When Va(N)^{×} (site 1 of 2) in N6 Nb4 V1 Zr1 (R3) (48-atom cell, chemical potentials of the pure elements) is calculated with r2SCAN+SOC (remark: doubtful: it includes the strain energy of another functional's geometry), the formation energy is 3.1 eV.
When a neutral vanadium-on-Ag antisite in Ag1 K2 S4 V1 (C2/c) (32-atom cell, chemical potentials of the pure elements) is calculated with PET-OMAD-S (machine-learned potential), the formation energy is -1.2 eV.